rhombohedral Rb₂MnSe₂O₆ (space group R-3m) by PBE+U => formation energy -1.76 eV per atom
monoclinic TiWO₅ (space group Pm) by PBE (remark: doubtful: it includes the strain energy of another functional's geometry) => formation energy -2.44 eV per atom
orthorhombic NaSn₂ (space group Fmmm) by PBE+D3(BJ) => formation energy -0.16 eV per atom; vs experiment: NaSn2 (phase not stated): formation enthalpy = -20 kcal/mol (298 K)
rhombohedral NaInCl₄ (space group R-3m) by PET-MAD-S 1.6 (machine-learned potential) => formation energy -1.45 eV per atom
ZrTaTi2Si4 (space group Pmm2) by PBE (remark: doubtful: it includes the strain energy of another functional's geometry) => formation energy -0.45 eV per atom
CaCeZr2O7 (space group Imma) by PBE => formation energy -3.36 eV per atom
orthorhombic PdNiGe₂ (space group Pmn2₁) by rSCAN (remark: doubtful: it includes the strain energy of another functional's geometry) => formation energy -0.30 eV per atom
monoclinic Hf₅CN₄ (space group C2/m) by PET-MAD-S 1.6 (machine-learned potential) => formation energy -1.80 eV per atom